* La2 Pt1 Rh1 Zn4 in Amm2: r²SCAN Pt 5d orbital occupancy per atom 9.1, occupied Pt 5d band center relative to the Fermi level -3.64 eV, Zn 3d orbital occupancy per atom 10, occupied Zn 3d band center relative to the Fermi level -7.24 eV
* Ag2 Fe1 Ga1 O4 in P3̄m1: r2SCAN+U magnitude of e²qQ/h at the Ga site 14.4 MHz, max. NQR freq. (Ga) 7.18 MHz
* Bi1 C1 Hf2 in P6₃/mmc: r²SCAN reflectivity for light of wavelength 450 nm 49 %, reflectivity for light of wavelength 550 nm 52 %, reflectivity for light of wavelength 633 nm 55 %, reflectivity for light of wavelength 650 nm 56 %
* Co3 Fe2 Ir2 in C2/m: r²SCAN magnitude of the Fe spin magnetic moment with spin-orbit coupling 2.97 μB, magnitude of the Co spin magnetic moment with spin-orbit coupling 1.98 μB, magnitude of the Ir spin magnetic moment with spin-orbit coupling 0.33 μB, net μ_spin (SOC) 12.00 μB per formula unit
* Ca2 N4 Nb1 Zr1 in P2/m: r²SCAN hyperbolic window width 0.00 eV, interband ε2 averaged over 800–2500 nm 1.4
* Cu3 La1 P2 in C2/m: r²SCAN incompressibility 89 GPa
* Ge1 K1 Pu1 Se4 in P2₁: r2SCAN+rVV10 K 3p orbital occupancy per atom 6.0, occupied K 3p band center relative to the valence band maximum -13.99 eV, Pu 6d orbital occupancy per atom 1.9, Pu 5f orbital occupancy per atom 5.3, occupied Pu 5f band center relative to the valence band maximum -0.72 eV, Ge 4s orbital occupancy per atom 1.2
* B6 O16 Pb3 Si2 in P1̄: r2SCAN with spin–orbit coupling valence-band spin splitting 0.00 meV, valence-band linear Rashba/Dresselhaus spin-splitting coefficient 0.00 eV Å, magnitude of the conduction-band spin splitting 0.00 meV, conduction band spin splitting parameter αc 0.00 eV Å
* La4 Mg1 Mn3 O12 in P1̄: r2SCAN+U lanthanum 5d density of states at the Fermi energy per eV per lanthanum atom 0.005, lanthanum 4f density of states at the Fermi energy per eV per lanthanum atom 0.003, manganese 3d density of states at the Fermi energy per eV per manganese atom 0.22, oxygen 2p density of states at the Fermi energy per eV per oxygen atom 0.049
* Fe3 Nb2 V1 in P6₃/mmc: r²SCAN computed band gap 0.00 eV
* α-Nb₃Br₈: r2SCAN+rVV10 magnetization M 0.00 Bohr magnetons per atom
* Bi6 Mn1 Se10 in R3̄m: r2SCAN+rVV10 Mn–Se nearest-neighbor distance 2.76 Å, Bi–Se nearest-neighbor distance 2.84 Å
* Pt3 V1 Zn2 in P4/mmm: r²SCAN d ln M/d ln V 1.63, bulk modulus (K) 201 GPa
* Cs2TlZrOF5 in I4mm: r²SCAN magnitude of e²qQ/h at the O site 1.60 MHz, max. NQR freq. (O) 0.481 MHz
* Ge3 Ni7 in C2/m: r²SCAN volume-normalized absorption cross section of a small nanosphere in water (400–700 nm) 20 μm²/μm³, volume-normalized absorption cross section of a small nanosphere in water (700–1350 nm) 4.0 μm²/μm³
* LaYNi2Al4 in Amm2: r²SCAN real permittivity ε′ at 633 nm -0.39, imaginary part of the dielectric constant at a wavelength of 633 nm 22